We ran r²SCAN+rVV10 on SrCa2P2 (P-3m1) and found that its cell volume per atom is 28 Å3/atom.
We ran r2SCAN meta-GGA on Y4TeS3 (P63/mmc) and found that its TCR at 300 K is 0.36 % per K, its volume resistivity at 77 K is 10 μΩ cm, its 8 nm wire resistivity at 300 K along the best of three axes is 72 μΩ cm, its current-weighted carrier mean free path ℓ (300 K) is 5.7 nm, its τ_Drude (300 K) is 12 fs and its electron thermal conductivity ke at 300 K (WF law) is 12 W/(m K).
We ran r²SCAN with spin–orbit coupling on holes in jadeite (NaAlSi2O6) (C2/c) (remark: The holes are so heavy that they may hop rather than move in bands, which the calculation assumes) and found that its thermopower at 600 K for a doping level of 1e+18 cm⁻³ is 845 μV/K, its thermopower at 600 K for a doping level of 1e+19 cm⁻³ is 647 μV/K, its thermopower at 600 K for a doping level of 1e+20 cm⁻³ is 450 μV/K and its thermopower at 600 K for a doping level of 1e+21 cm⁻³ is 258 μV/K.
When Ag2CdSnS4 (I-42m) is calculated with r²SCAN and r²SCAN+rVV10, the high-frequency dielectric constant is 6.94, the ionic permittivity is 2.88, the n is 2.63, the birefringence δ is 0.055, the R (below Eg) is 0.202 and the clamped-ion polarisability is 30.7 Å³ per formula unit.
When EuSnF7 (P21) is calculated with HSE06 hybrid DFT, the high-frequency dielectric constant is 2.13, the n is 1.46, the birefringence δ is 0.012, the R (below Eg) is 0.035 and the clamped-ion polarisability is 9.15 Å³ per formula unit.
We ran r2SCAN meta-GGA on In6ReO12 (R-3) (at 300 K) and found that its cubic anharmonic force as a percentage of the harmonic force at classical thermal displacements is 16, its percentage contribution of four-phonon processes to the scattering of heat-carrying phonons is 8 and its percentage contribution of tunneling to thermal conductivity is 37.
When LiSr2NH2 (Pnma) is calculated with r2SCAN meta-GGA, the RMS atomic displacement (N, a axis, 298 K) is 0.105 Å, the rms displacement of N along the b axis at 298 K is 0.092 Å, the 298 K rms displacement ⟨u_c²⟩^(1/2) of nitrogen atoms is 0.114 Å, the RMS atomic displacement (H, a axis, 298 K) is 0.204 Å, the rms displacement of H along the b axis at 298 K is 0.172 Å and the 298 K rms displacement ⟨u_c²⟩^(1/2) of hydrogen atoms is 0.186 Å.
When Sr3ZnPtO6 (R-3c) is calculated with r2SCAN meta-GGA, the highest LO frequency of the IR-active modes is 647 cm^-1.